Simulation summary

Crystal, System, Method, Remark, log10 of the rate constant for desorption in s⁻¹ at 200 °C, log10 of the rate constant for desorption in s⁻¹ at 300 °C, log10 of the rate constant for desorption in s⁻¹ at 400 °C
NO adsorbed on Al-terminated Al3Ti(110), -, detailed balance with unit sticking on RPBE//rev-vdW-DF2, the same calculation in rev-vdW-DF2 missed its lab check on binding energies, -3.9, -0.3, 2.3
SiI3CH3* on Si-terminated C54-TiSi2(111), -, detailed balance with unit sticking on rev-vdW-DF2, this method missed its lab check on binding energies, 10.7, 11.8, 12.5
MoOF adsorbate on Mo(321), -, detailed balance with unit sticking on r2SCAN+rVV10//rev-vdW-DF2, the same calculation in rev-vdW-DF2 missed its lab check on binding energies, -49.9, -38.0, -29.6
SiH2I2 adspecies on the Si termination of tetragonal MoSi2(112), -, detailed balance with unit sticking on r2SCAN+rVV10//rev-vdW-DF2, the same calculation in rev-vdW-DF2 missed its lab check on binding energies, 10.5, 11.5, 12.2
CH3CCH adsorbate on Ni(111), -, detailed balance with unit sticking on RPBE//rev-vdW-DF2, the same calculation in rev-vdW-DF2 missed its lab check on binding energies, -0.1, 2.9, 5.0
CHCNH2 adsorbate on Co(0001), -, detailed balance with unit sticking on r2SCAN+rVV10//rev-vdW-DF2, the same calculation in rev-vdW-DF2 missed its lab check on binding energies, -16.8, -10.8, -6.6
adsorbed AlClI2 on Al/Rh-terminated RhAl(110), -, detailed balance with unit sticking on optB88-vdW//rev-vdW-DF2, "the same calculation in rev-vdW-DF2 missed its lab check on binding energies; a pose with a barely broken bond is lower; some starts fell apart, so it may be short-lived", -9.0, -4.5, -1.4
CpH adsorbed on Si-terminated Mo3Si(110), -, detailed balance with unit sticking on r2SCAN+rVV10//rev-vdW-DF2, the same calculation in rev-vdW-DF2 missed its lab check on binding energies, 3.7, 6.3, 8.1
WF4 adsorbed on W(110), -, detailed balance with unit sticking on optB88-vdW//rev-vdW-DF2, the same calculation in rev-vdW-DF2 missed its lab check on binding energies, -27.8, -19.9, -14.4
adsorbed NH3 on Si/Ti-terminated Ti5Si3(0001), -, detailed balance with unit sticking on rev-vdW-DF2, this method missed its lab check on binding energies; the program warned about an electronic state, 3.1, 5.2, 6.7
Al(CH3)2I on Al-terminated Al3Ta(110), -, detailed balance with unit sticking on r2SCAN+rVV10//rev-vdW-DF2, "the same calculation in rev-vdW-DF2 missed its lab check on binding energies; some starts fell apart, so it may be short-lived", -0.1, 3.0, 5.2
Al(Me-amd)(CH3)2 adsorbed on Rh(111), "Me-amd: N,N'-dimethylacetamidinate", detailed balance with unit sticking on rev-vdW-DF2, "this method missed its lab check on binding energies; some starts fell apart, so it may be short-lived", -4.5, 0.0, 3.1